The 193Ir Mössbauer resonance in IrCo2Y2B6 in No. 65 was studied in r²SCAN, where its isomeric shift of iridium referred to Ir metal equals 1.03 mm/s.
The 193Ir Mössbauer resonance in In3Au2IrZr2Hf in No. 38 was studied in r²SCAN, where its isomeric shift of iridium referred to Ir metal equals 0.70 mm/s.
Within r²SCAN+rVV10, the 193Ir Mössbauer resonance in IrLa4S3 in No. 139 is found to have an isomeric shift of iridium referred to Ir metal of 3.58 mm/s.
The 193Ir Mössbauer resonance in Cu4IrHf in No. 216 was studied in r²SCAN, where its isomeric shift of iridium referred to Ir metal equals -0.28 mm/s and its nuclear quadrupole splitting of Ir equals 0.00 mm/s.